| crystal | space group | case | theory | remark | result |
|---|---|---|---|---|---|
| Ir3PtAl4 | P4/mmm | neutral Pt vacancy, 32-atom cell | DFT (PBEsol) | - | density of electronic states g(E) within roughly 0.4 eV on either side of the Fermi level 0.223 states/eV per atom |
| MoPd6Al intermetallic | #123 | neutral Al vacancy defect (Vac(Al)), 32-atom cell | OFR2 | - | density of electronic states g(E) within roughly 0.4 eV on either side of the Fermi level 0.638 states/eV per atom; spin polarization around the Fermi energy 9.77 %; total spin moment per cell 1.409 μB; maximum site-projected spin moment 0.382 μB |
| Ca2Au8Sn intermetallic | #2 | In dopant on an Au site (In(Au)) (site 4 of 4), 1 in 24 | DFT (PBEsol) | - | density of electronic states g(E) within roughly 0.4 eV on either side of the Fermi level 0.344 states/eV per atom |
| titanium iron phosphide Ti3Fe4P4 | #71 | - | DFT (PBEsol) | - | density of electronic states g(E) within roughly 0.4 eV on either side of the Fermi level 0.740 states/eV per atom |
| Sc2Pt5Ge | Pbam | Hf substituting for Sc, 1 in 8 | HSE06 hybrid DFT | doubtful: the cells may differ in a second way, such as a distortion that only some of them made, so their differences needn't come from the stated change | density of electronic states g(E) within roughly 0.4 eV on either side of the Fermi level 0.431 states/eV per atom |
| VHfTaC3 | P3m1 | neutral Hf vacancy (site 1 of 2), 48-atom cell | WC+SOC | - | density of electronic states g(E) within roughly 0.4 eV on either side of the Fermi level 0.306 states/eV per atom |
| tantalum niobium molybdenum sulfide TaNb2MoS8 | #25 | - | r2SCAN+SOC | - | density of electronic states g(E) within roughly 0.4 eV on either side of the Fermi level 0.529 states/eV per atom |
| D022 vanadium trialuminide | #139 | Pd dopant on a vanadium site (Pd(V)), 1 in 9 | optB88-vdW | - | density of electronic states g(E) within roughly 0.4 eV on either side of the Fermi level 0.315 states/eV per atom |
| TaW2MoS8 | Cm | neutral Mo-on-W antisite (site 2 of 2), 24-atom cell | r2SCAN+D3(BJ) | - | density of electronic states g(E) within roughly 0.4 eV on either side of the Fermi level 0.237 states/eV per atom |
| Zr5Ti4Ir4 | I4/m | - | r2SCAN meta-GGA | - | density of electronic states g(E) within roughly 0.4 eV on either side of the Fermi level 0.881 states/eV per atom |
| Au3Ag7Zn | P3 | neutral Ag vacancy (next to 7 Ag, 2 Au and 2 Zn), 33-atom cell | DFT-LDA | - | density of electronic states g(E) within roughly 0.4 eV on either side of the Fermi level 0.257 states/eV per atom |
| Hf6O | R-3 | Zr substituting for Hf, 1 in 24 | N12 | - | density of electronic states g(E) within roughly 0.4 eV on either side of the Fermi level 0.622 states/eV per atom |
| Mn2Au9Ag intermetallic | #123 | neutral Mn antisite on the Au site (Mn(Au)) (site 1 of 4), 24-atom cell | r2SCAN meta-GGA | not the ground state | density of electronic states g(E) within roughly 0.4 eV on either side of the Fermi level 0.318 states/eV per atom; spin polarization around the Fermi energy -17.89 %; total spin moment per cell 23.02 μB; maximum site-projected spin moment 4.486 μB |
| zirconium titanium tungsten carbide ZrTi2WC4 | #12 | - | r2SCAN meta-GGA | - | density of electronic states g(E) within roughly 0.4 eV on either side of the Fermi level 0.298 states/eV per atom; modulus of rigidity (Hill average) 202.9 GPa; Young's modulus E in the Hill approximation 490.1 GPa; polycrystalline Poisson's ratio ν (Hill average) 0.208; longitudinal sound velocity vl (polycrystalline) 8.281 km s⁻¹; S-wave velocity of the polycrystalline material 5.028 km s⁻¹ |
| MgLaPt intermetallic | #157 | - | HSE06 hybrid DFT | - | density of electronic states g(E) within roughly 0.4 eV on either side of the Fermi level 0.613 states/eV per atom |
| HfCuZn intermetallic | #157 | - | HSE06 hybrid DFT | - | density of electronic states g(E) within roughly 0.4 eV on either side of the Fermi level 0.472 states/eV per atom |